First-principles data

[rev-vdW-DF2] elementary step AlCl2I* → AlClI* + Cl* on the Al/Cu-terminated θ-CuAl2(101) surface (remark: this method missed its lab check): activation energy from the adsorbed reactant = 0.08 eV, energy of the activated complex relative to the reactant in the gas phase = -1.62 eV
[HSE06 ΔSCF on r2SCAN+rVV10 geometries] hydroxylated hexagonal La2O3(0001) surface at a coverage of 10.0 OH nm⁻², surface O atom (bonded to H and 2 La, and to Hf of the adsorbate; 0.1 Å above the adsorbate-free surface's top heavy atom) beside intact adsorbed HfCl4, surface concentration Γ = 0.83 nm⁻² (remark: its lab check passed, but had no case like this; one of several forms of this termination; the surface is metastable, as it has a lower form; a bond of the surface opens; a little less sure, as it converged slowly): O 1s binding energy (referenced to the vacuum level of the adsorbate-free surface, calibrated to one measured line) = 535.05 eV
[DFT-HSE06] α-quartz silicon(IV) oxide, (Sn_Si–Cu_i) defect complex, charge 0, spin 1/2, about C1 symmetry, nucleus: Sn with 4 O at 1.96 to 2.11 Å, part of the defect and with the most spin (remark: this charge is never the stable one): atomic spin population (Voronoi partitioning) = 0.459 electrons, spin-up minus spin-down s occupation in the atom's PAW sphere = 0.318 electrons, Np↑ − Np↓ in the atom's PAW sphere = 0.086 electrons, Nd↑ − Nd↓ in the atom's PAW sphere = 0.015 electrons, f-orbital spin population in the atom's PAW sphere = 0.017 electrons
[DFT-r2SCAN] indium zinc oxide (amorphous, 5 In per 1 Zn), O atom (of a hydroxyl; neighbours In at 2.12 Å (which has 6 O), In at 2.24 Å (4 O), In at 2.50 Å (6 O); H at 1.003 Å; 1.0 Å from the defect) at interstitial H (charge -1; as a hydroxyl; nearest metals Zn at 2.4 Å, In at 2.6 Å, In at 2.9 Å, In at 3.0 Å and In at 3.0 Å) (remark: such values missed their lab check; a learned potential made the glass; the structure isn't a minimum in HSE06; it may ionize in a larger cell; metals trap two of the electrons, and in HSE06 such forms are almost never as stable as charge +1; includes a lasting rearrangement of the glass): C_Q(¹⁷O) = -4.62 MHz, EFG asymmetry parameter η = 0.51
[r2SCAN-D4/SMD//B3LYP-D4 with 12 explicit outer waters] the aqueous equilibrium [Cd(H2O)7]²⁺ + C10H12N2O8⁴⁻ ⇌ [Cd(C10H12N2O8)(H2O)]²⁻ + 6 H2O, ligand, in any protonation state: ethylenediaminetetraacetate (remark: the same calculation in ωB97M-V/SMD missed its lab check; the method's mean absolute error on like measurements is 2.9 log units): log10 of the stability constant at 25 °C = 30.6
[DFT-r2SCAN] wurtzite aluminium nitride, (S_N–N_i) defect complex, charge 0, Cs symmetry, local vibrational mode: the highest of 2, shared by the defect's S and N (remark: may lie within the host's longitudinal optical band): kinetic energy distribution (KED) fraction for the N atom in the defect = 0.60, kinetic energy distribution (KED) fraction for the S atom in the defect = 0.21, angle of the mode eigenvector to the crystallographic c axis at the defect's nitrogen atom = 40 deg
[r2SCAN+rVV10] Ge(100)-(2×1), with one H on each dimer atom, etch step Br2(g) → Br (held as an anion, near the surface but with no covalent bond to it) + Br (on a further Ge and a further Ge), with the surface's Ge-Ge parted (the first reaction of Br2 near the Ge-Ge back bond of (*Ge)2GeBr2; once the site has reacted with 1 HBr), 1.28 nm² cell: μ⊥(TS) − μ⊥(initial surface) per cell, positive toward the vacuum = -0.52 e Å, outward dipole moment of the cell with the products adsorbed, relative to the unreacted surface = -0.28 e Å
[DFT-r2SCAN] P on Si's site with added H near the interface of SiO2 on Si0.75Ge0.25(001) strained to Si, located in Si0.75Ge0.25, interface 1 at a distance of 3.5 Å (remark: one site in one model; shallow levels aren't counted; the passivant doesn't stay bonded at the defect): charge state with the lowest formation energy at every Fermi level in the Si0.75Ge0.25 gap = 0.00 e